First-principles data

(111)-oriented L12 TiAl$_{3}$ surface by r²SCAN → surface energy γ 1.07 J/m2
Cu2HgSnTe4 [I-42m], temperature: 300, bands: hse06, doping: 20 by Boltzmann transport at a constant relaxation time (r²SCAN's bands fitted to HSE06's, with spin-orbit coupling) → S (n-type, 10²⁰ cm⁻³, 300 K, constant τ) -45 uV/K, transport effective mass of electrons for n = 10²⁰ cm⁻³ at 300 K 0.21 mₑ, n-type N$_{v}$*K* at 300 K and a carrier density of 10²⁰ cm⁻³ 1.9, peak thermoelectric power factor (PF) for electrons at 300 K with a constant relaxation time of 10 fs 3.8 μW/(cm K²), maximum n-type power factor along the best axis at 300 K (τ = 10 fs) 3.9 μW/(cm K²), ratio of the maximum n-type power factor along the best axis to the worst-axis power factor at the same carrier concentration and 300 K 1.1
Si$_{2}$CTe [P$\bar{4}$2$_{1}$m, #113] by HSE06 → theoretical bandgap 2.42 eV
ZnAl3GeN5 [P1] by r²SCAN → compression modulus 201 GPa
Mn$_{3}$Ni$_{5}$Sn$_{4}$ [P$\bar{3}$m1, #164] by r²SCAN → max. atomic moment 3.89 μB, spontaneous magnetization 0.00 T, spin polarization ratio at the Fermi energy (absolute value) 0.00 %, lowest energy among non-FM spin configurations, referenced to FM -10 meV per magnetic atom
YZr$_{3}$Rh$_{3}$PtSb$_{4}$ [R3m, #160] by r²SCAN → total magnetic moment per atom 0.00 Bohr magnetons per atom
(010)-oriented Cs$_{2}$RbBi$_{2}$NbV$_{2}$O$_{12}$ surface [C2/c, #15] by PBEsol → surface energy γ 0.30 J/m2
Mg$_{3}$GaN [Pm$\bar{3}$m, #221] by a learned potential, on a structure that the potential relaxed and DFT didn't → mean atomic volume of the structure optimised with a machine-learned potential and not with DFT 15.52 Å³/atom, MLFF formation energy E$_{form}$ of the MLFF-optimised structure without DFT re-optimisation -0.410 eV per atom, energy relative to competing phases from a machine-learning potential, on a geometry optimized with the potential but not with DFT 109 meV/atom
CuBe2BS4 [I-4] by HISS → theoretical HISS band gap 3.53 eV, offset of the lowest direct gap above the band gap calculated with HISS 0.00 eV
(101)-oriented HfAl$_{2}$Ge surface [I4/mmm, #139] by r²SCAN → vacuum work function 4.26 eV
Cu2CdGeTeS3 [Cm] by r²SCAN → mass per unit volume 5.11 g/cm3, formation energy ΔE$_{cp}$ relative to the most competing phases 41 meV/atom, cohesive energy 3.39 eV per atom
Ba$_{8}$Al$_{16}$O$_{31}$ [P312, #149] by TASK → theoretical bandgap 4.17 eV
CsSr2As [R-3m] by r²SCAN+rVV10, from the Fermi surface → mean plasma energy ħω_p 2.02 eV
CuTeBr [P4122], carriers: electrons by HSE06 without spin-orbit coupling, over all directions → average electron effective mass 0.49 mₑ
matlockite-type TbOCl by r²SCAN → lattice thermal conductivity along the most conductive direction at 300 K (BTE, r2SCAN) 7.63 W/(m K)
Ni$_{2}$GaAl$_{2}$ [P$\bar{3}$m1, #164], spin-orbit: if heavy by r²SCAN → r2SCAN electron-phonon resistivity at 300 K in the lowest-resistivity direction, including any SOC correction 4.85 uOhm cm, ρ$_{max}$/ρ$_{min}$ over directions (r2SCAN, SOC-corrected where applicable) 1.68, ρ$_{ph}$(77 K) from Ziman's formula (r2SCAN, with any SOC correction) 0.57 uOhm cm, (1/ρ)(dρ/dT) of the phonon-limited resistivity at 300 K in r2SCAN with any SOC correction 0.394 % per K, Drude momentum relaxation time of electrons at 300 K in r2SCAN, with any spin-orbit coupling correction included 29.5 fs, r2SCAN plasma energy including any spin-orbit correction 5.44 eV
ScTi$_{2}$B$_{2}$N$_{2}$ [P$\bar{3}$m1, #164] by r²SCAN → formation enthalpy -1.65 eV per atom
Sc$_{4}$PtAu$_{3}$ [Im$\bar{3}$m, #229] by revTPSS → cell volume per atom 18.6 Å³/atom
SnBi$_{3}$As$_{6}$ [R3m, #160] by r²SCAN+rVV10 → formation enthalpy 0.00 eV per atom
Cs$_{2}$Te$_{2}$ [Pbam, #55] by r²SCAN+rVV10 → elastic shear modulus 10 GPa, Young's modulus E 25 GPa
ZnBe$_{2}$S$_{3}$ [Cc, #9], temperature: 300 by Boltzmann equation in PET-MAD, on a structure that the potential relaxed and DFT didn't → κ$_{C}$/(κ$_{P}$ + κ$_{C}$) at 300 K (phonon BTE, ML potential) 0.80 %, four-phonon scattering fraction for heat-carrying phonons at 300 K (BTE, MLIP) 4.6 %, phonon MFP at 50% of cumulative κ$_{L}$ at 300 K from the Boltzmann transport equation with an MLIP 202.0 nm, κ$_{L}$ along a at 300 K (MLIP, BTE) 20.49 W/(m K), b-axis lattice thermal conductivity at 300 K (machine-learned interatomic potential, phonon BTE) 17.74 W/(m K), MLIP-based BTE lattice thermal conductivity along c at 300 K 21.54 W/(m K)
CaWO$_{4}$ [I4$_{1}$/a, #88] by r²SCAN0 → formation enthalpy -2.82 eV per atom [observed: formation enthalpy = -1623 kJ/mol, or -2.8035 eV/atom (298 K)]
ZrTi$_{3}$O$_{8}$ [P2/c, #13], gap: HSE06, wavelength: 589, thickness: 500 by r²SCAN with independent particles and HSE06's gap → polarization anisotropy of the absorption onset 0.06 eV, linear absorption coefficient at a wavelength of 589 nm 0.00 per μm, maximum theoretical power conversion efficiency (PCE) of a solar absorber layer 500 nm thick 0.0 %, ion-clamped dielectric constant within the independent-particle approximation (IPA) 5.35, Abbe number (ν$_{d}$) 24.6
Hf$_{3}$SiO$_{8}$ [C2, #5] by r²SCAN → mass per unit volume 9.05 g/cm3, cohesive energy 7.44 eV per atom
orthorhombic perovskite NaMnF$_{3}$ by r²SCAN+U → formation enthalpy -2.97 eV per atom
(112)-oriented TlCd$_{4}$O$_{4}$ surface [I4/m, #87] by PBEsol → surface energy γ 0.49 J/m2
YbMg$_{2}$Nb$_{6}$O$_{11}$ [P$\bar{3}$m1, #164] by r²SCAN → mass per unit volume 6.46 g/cm3, formation energy ΔE$_{cp}$ relative to the most competing phases 33 meV/atom, cohesive energy 6.46 eV per atom, DOS at E$_{F}$ 0.11 per eV per atom
Sr$_{3}$Fe$_{2}$O$_{5}$Cl$_{2}$ [I4/mmm, #139] by r²SCAN+U → elastic shear modulus 45 GPa, Young's modulus E 112 GPa
Li$_{2}$Cd$_{3}$GeTe$_{3}$Se$_{2}$S [Cm, #8] by r²SCAN+rVV10 → formation enthalpy -0.65 eV per atom
Pb$_{4}$Bi$_{3}$ [P6$_{3}$/m, #176] by r²SCAN+rVV10 → mass per unit volume 11.25 g/cm3, formation energy ΔE$_{cp}$ relative to the most competing phases 57 meV/atom, cohesive energy 2.81 eV per atom, DOS at E$_{F}$ 0.62 per eV per atom
Li$_{2}$PtAl$_{3}$O$_{6}$ [R$\bar{3}$m, #166], wavelength: 633, thickness: 10 by PBEsol → ⟨σ$_{abs}$⟩/V over the 400–700 nm band for a small sphere in H₂O 14.9 μm² per μm³, ⟨σ$_{abs}$⟩/V over the 700–1350 nm band for a small sphere in H₂O 19.4 μm² per μm³, avg. imaginary dielectric constant from band-to-band transitions (800–2500 nm) 2.6
CsBa$_{2}$Pd$_{2}$Si$_{15}$ [F$\bar{4}$3m, #216] by r²SCAN → formation enthalpy -0.19 eV per atom